Simulation summary

* LaAgZn₂ [Fm3̄m, cubic], (110) surface plane, 7.2 Å film: SevenNet-l3i5 (machine-learned potential) surface energy 0.50 J/m2
* ZrCoSi [Pnma, orthorhombic], (100) surface plane, 6.4 Å film: DFT (r2SCAN) surface energy 2.35 J/m2
* Cs₂Y₂S₃Te [P3m1, trigonal], (112̄0) surface plane, 6.2 Å film: DFT (r2SCAN) surface energy 0.55 J/m2
* BiAsS₃ [Pnma, orthorhombic], (010) surface plane, 5.7 Å film: hybrid DFT (HSE06) (remark: doubtful: it includes the strain energy of another functional's geometry) surface energy 0.22 J/m2
* Ni₂GaGe₂ [Pmmn, orthorhombic], (010) surface plane, 8.2 Å film: DFT (PBEsol) surface energy 0.94 J/m2
* alpha-OsP₄ [P2₁/c, monoclinic], (010) surface plane, 18.7 Å film: HISS (remark: doubtful: it includes the strain energy of another functional's geometry) surface energy 1.88 J/m2
* BaGdO₃ [R3̄c, rhombohedral], (101̄0) surface plane, 3.6 Å film: hybrid DFT (HSE06) (remark: doubtful: it includes the strain energy of another functional's geometry) surface energy 0.59 J/m2
* TiTa [P4/mmm, tetragonal], (101) surface plane, 10.3 Å film: HSE03 (remark: doubtful: it includes the strain energy of another functional's geometry) surface energy 2.47 J/m2